Computed values

| Compound | System | Functional | Remark | Common logarithm of the zero-point-corrected back-reaction rate in s⁻¹ at 125 °C | Common logarithm of the zero-point-corrected back-reaction rate in s⁻¹ at 400 °C |
|---|---|---|---|---|---|
| oxygen vacancy near the a-SiO2/a-InGaZnO4 interface (model 2) | 1.3 Å into the amorphous InGaZnO4 from interface 2, total charge 0, reaction: the O vacancy + H2 → 2 H on its cations | HSE06 + transition-state theory with a kT/h prefactor | one path at one site in one model; an end point may not be fully relaxed; more than one step, with one saddle converged; not checked against measurements | -4.2 | 3.0 |
| oxygen vacancy close to the interface between amorphous Al2O3 and (-201) β-Ga2O3 | 3.3 Å into the β-Ga2O3 from interface 1, total charge +1, reaction: H in the O vacancy → the vacancy + H on a nearby anion | HISS + transition-state theory with a kT/h prefactor | one path at one site in one model; the products have a lower arrangement; not checked against measurements | 7.5 | 9.9 |